First-principles data

| compound | symmetry | system | method | remark | formation enthalpy [eV] |
|---|---|---|---|---|---|
| SnGe3 | P-4m2 | neutral Ge vacancy, site 2g at 0 0.5 0.27, Ge-rich | DFT-r2SCAN | - | 2.01 |
| Ca2PdGe3 | P6/mmm | neutral Ge vacancy, Ge-rich | DFT-r2SCAN | - | 1.91 |
| HgCd3Se4 | P-43m | neutral Hg vacancy, Hg-rich | r2SCAN+rVV10 | - | 2.58 |
| Y2Pt | Pnma | neutral Y vacancy, site 4c at 0.01 0.25 0.17, Y-rich | DFT-r2SCAN | - | 1.85 |
| La2SiO5 | C2/c | neutral Si vacancy, Si-rich | DFT-r2SCAN | - | 12.75 |
| Ca2RuO4 | P2_1/c | neutral O vacancy, site 4e at 0.04 0.7 0.82, O-rich | DFT-r2SCAN | - | 3.83 |
| monoclinic wolframite ScNbO4 | - | neutral O vacancy, site 4g at 0.28 0.39 0.06, O-rich | DFT-r2SCAN | - | 6.16 |
| Sc4C3 | I-43d | neutral C vacancy, C-rich | DFT-r2SCAN | - | 2.40 |
| Y6Zn23P | Fm-3m | neutral Zn vacancy, site 32f at 0.13 0.13 0.13, Zn-rich | DFT-r2SCAN | - | 0.78 |
| ZrCo6Ge6 | P6/mmm | neutral Ge vacancy, site 2e at 0 0 0.34, Ge-rich | DFT-r2SCAN | - | 1.26 |
| ZrOsP | P-62m | neutral P vacancy, site 1a at 0 0 0, P-rich | DFT-r2SCAN | - | 1.59 |
| Cd2Sn2SbAs3 | C2 | neutral Sb vacancy, Sb-rich | r2SCAN+rVV10 | - | 1.59 |
| Li3Nb4O12 | P1 | neutral Li vacancy, site 1a at 0.73 0.77 0.74, Li-rich | DFT-r2SCAN | - | 5.12 |
| ottemannite Sn2S3 | Pnma | neutral S vacancy, site 4c at 0.28 0.25 0.71, S-rich | r2SCAN+rVV10 | - | 1.68 |
| Pt5InSi | P4/mmm | neutral In vacancy, In-rich | DFT-r2SCAN | ends as Pt on In's site beside a vacancy of Pt | 2.72 |
| CaPtSn | Pnma | neutral Pt vacancy, Pt-rich | DFT-r2SCAN | - | 2.25 |